formula & space group & case & method & remark & magnetic moment [μB/atom] \\
\hline
rutile CrO2 & P42/mnm & (001) surface, 5.8 Å film & DFT (r2SCAN) & - & 0.67 \\
Co1 Fe1 & #65 & (100) face, slab thickness = 8.3 Å & DFT-LDA & - & 2.15 \\
Br1 Cl5 Co3 & #8 & - & TASK & - & 1.00 \\
Cu1 Fe1 O3 Sr1 & #38 & (010) face, slab thickness = 7.9 Å & PBEsol+U & - & 0.67 \\
Cu1 Ni1 & #12 & (110) face, slab thickness = 4.7 Å & DFT (PBEsol) & - & 0.22 \\
MnSe (manganese selenide) & #194 & (10-10) face, slab thickness = 6.5 Å & DFT-LDA & not the ground state & 1.92 \\
Co4 Cu5 Ni2 Pt1 & #25 & - & DFT (PBE) & - & 0.66 \\
As2 Co1 Mn1 & #31 & (100) face, slab thickness = 6.9 Å & DFT-LDA & - & 0.71 \\